Computed values

| compound | symmetry | case | functional | volume [Å3/atom] |
|---|---|---|---|---|
| Ga2InAl5Sb2As6 | Pm, No. 6 | uniaxially strained by +2% along [010] | PBE+rVV10L | 26 |